Computed values

formula  symmetry  system  functional  remark  total spin magnetic moment of the cell [μ_B]  highest spin moment of any atom [μ_B]
SmMn2Si2  I4/mmm  substitutional As on the Si site, 1 out of 10  DFT (PBEsol)  -  44.38  5.378
K2TaNbO6  P4/mmm  neutral K vacancy, 30-atom cell  PBE0  doubtful  0.500  0.047
C  -  P substituting for C in a sheet, 1 in 32  RPBE  -  1  0.179
NaCl-type LiH  -  neutral H-site vacancy, supercell of 54 atoms  r2SCAN meta-GGA  -  1  0.014
MnBr2  -  substitutional Li on the Mn site in a sheet, Li doping level: 25%  DFT (PBE)  -  14  4.188
BeZnO2  I-42d  Au substituting for Zn, 1 in 10  DFT (PBEsol)  -  1  0.394
MgScSe2I  I-4m2  substitutional Mn on the Sc site, 1 out of 5  r2SCAN meta-GGA  -  4  4.190
Ge3SiO8  C2  neutral Ge-site vacancy (site 2 of 2), supercell of 24 atoms  PBE+D3  -  3.999  0.798
4H-SnS2  P63mc  substitutional As on the S site (site 1 of 2), 1 out of 16  PBE+D3(BJ)  doubtful  0.380  0.093
rutile-type SiO2  -  neutral Si-site vacancy, supercell of 24 atoms  DFT (PBEsol)  doubtful: the moment doesn't fit the electron count, so bands are partly filled on this k-mesh  3.072  0.453
InGa3Al2N6  Cm  neutral Al-site vacancy (site 2 of 2), supercell of 36 atoms  PBE+D3  -  3  0.678
GaAl2Sb3  P3m1  Hg substituting for Al (site 1 of 4), 6.25% Hg  SCAN  doubtful  0.432  0.035
InAl2N3  P3m1  Cd substituting for Al (site 2 of 4), 1 in 12  r2SCAN+D4  -  1  0.400
β-Li3PO4  Pmn21  substitutional F on the O site (site 2 of 3), 1 out of 16  r2SCAN meta-GGA  -  1  0.292
Mg2SnSiN4  I-4  neutral Mg-site vacancy (site 2 of 2), supercell of 32 atoms  mBJ  -  2  0.389
InGaAlAs3  Cm  neutral As-site vacancy (next to 2 Al, 1 Ga and 1 In), supercell of 36 atoms  DFT-LDA  doubtful  0.436  0.022